When a Co_Zn center in chalcopyrite zinc germanium phosphide (I-42d) (1-in-8 replacement) is calculated with r²SCAN, the net spin magnetic moment per cell is 3 μ_B and the maximum atom-resolved spin moment is 2.103 μ_B.
When Cd substituting for Cu (site 2 of 2) in KCu2NbSe4 (Pm) (1 in 8) is calculated with PBEsol (remark: doubtful), the net spin magnetic moment per cell is 0.498 μ_B and the maximum atom-resolved spin moment is 0.114 μ_B.
We ran LDA on Cl substituting for O in BaP2O4H4 (Ccce) (1 in 16) and found that its net spin magnetic moment per cell is 1 μ_B and its maximum atom-resolved spin moment is 0.265 μ_B.
When a Sb_Zn center in MgCd₂ZnTe₄ (Pm) (1-in-4 replacement) is calculated with LDA (remark: doubtful), the net spin magnetic moment per cell is 0.086 μ_B and the maximum atom-resolved spin moment is 0.034 μ_B.
When a Cd_Ga center in Ag₂GaBO₄ (I-4) (1-in-5 replacement) is calculated with r2SCAN+D3(BJ)-ATM, the net spin magnetic moment per cell is 1 μ_B and the maximum atom-resolved spin moment is 0.090 μ_B.
We ran TASK on a La_Ca center in Ca₂NI (P6₃/mmc) (1-in-16 replacement) and found that its net spin magnetic moment per cell is 1 μ_B and its maximum atom-resolved spin moment is 0.160 μ_B.
We ran PBEsol+SOC on a Ge_As center in ScAsO₃ (R3m) (1-in-7 replacement) and found that its net spin magnetic moment per cell is 1 μ_B, its maximum atom-resolved spin moment is 0.331 μ_B and its largest magnitude of the atomic orbital moment μ_L is 0.000 μ_B.
We ran r2SCAN+rVV10 on a Mn_Ge[0] center in CaMnGe₂O₇ (C2) (33-atom simulation cell) and found that its net spin magnetic moment per cell is 12 μ_B and its maximum atom-resolved spin moment is 2.736 μ_B.
When a V_In[0] center (site 1 of 4) in In₄Ga₃PAs₆ (P1) (28-atom simulation cell) is calculated with WC (remark: doubtful), the net spin magnetic moment per cell is 0.458 μ_B and the maximum atom-resolved spin moment is 0.273 μ_B.
When a neutral N vacancy (next to 1 Al, 2 Ga and 1 Y) in YGaAl2N4 (Pm) (32-atom cell) is calculated with LDA (remark: doubtful: the moment doesn't fit the electron count, so bands are partly filled on this k-mesh), the net spin magnetic moment per cell is 0.773 μ_B and the maximum atom-resolved spin moment is 0.113 μ_B.
We ran r²SCAN on a Sb_Te center (site 1 of 5) in Mg₂Cd₂ZnTe₅ (Cm) (1-in-15 replacement) (remark: doubtful: the moment doesn't fit the electron count, so bands are partly filled on this k-mesh) and found that its net spin magnetic moment per cell is 0.557 μ_B and its maximum atom-resolved spin moment is 0.163 μ_B.
We ran r²SCAN on a Sb_S center (site 2 of 2) in 4H-zinc sulfide (1-in-16 replacement) (remark: doubtful: the moment doesn't fit the electron count, so bands are partly filled on this k-mesh) and found that its net spin magnetic moment per cell is 0.778 μ_B and its maximum atom-resolved spin moment is 0.207 μ_B.